| compound | space group | system | method | remark | conduction band minimum below the vacuum level [eV] |
|---|---|---|---|---|---|
| RhTeCl | - | neutral Cl on the Te site (Cl(Te)) in a sheet, supercell of 36 atoms | PBEsol | doubtful | 4.46 |
| InAlPSb | Cc | (010) face, film thickness 17.0 Å | TASK | - | 3.51 |
| Bi2O2BrI | - | two-dimensional structure | SOGGA | doubtful | 4.99 |
| Cd2Zn2S3Se | R3m | (11-20) face, film thickness 4.0 Å | r2SCAN+D4 | - | 3.53 |
| CsAcS2 | R-3m | (11-20) face, film thickness 11.1 Å | PBEsol | - | 1.83 |
| clinopyroxene LiFeSi2O6 | C2/c | (110) face, film thickness 12.6 Å | r²SCAN | not the ground state | 5.47 |
| Mg2SeTe | R-3m | (11-20) face, film thickness 10.0 Å | PBEsol+D4 | - | 4.21 |
| Rb2NiS2 | Immm | (010) surface, 10.7 Å film | EV93 | - | 3.04 |
| MnZnF4 | P21/c | (010) face, film thickness 4.8 Å | PBEsol | not the ground state | 4.14 |
| SiGe | Cm | (010) surface, 7.9 Å film, hydrogen-capped | LDA | - | 3.40 |
| InGaSe3 | Cmc21 | two-dimensional structure, 2-layer stack | N12 | - | 4.70 |
| InAlBP3 | Pmn21 | (100) surface, 11.1 Å film | HSE06 | - | 4.03 |